First-principles data

With r2SCAN+rVV10, we obtain for the zinc-blende BeS(1 1 0) surface in F-43m an ionization potential (IP) of 6.74 eV. With r2SCAN, we obtain for the YMn2GaZr2N6(0 1 0) surface in Cm an ionization potential (IP) of 4.20 eV. With r2SCAN, we obtain for the ZnAl2S4(0 1 0) surface in Cmc21 an ionization potential (IP) of 5.30 eV. With r2SCAN, we obtain for the (321) surface of AgGaS2 in I4/mcm an ionization potential (IP) of 5.91 eV.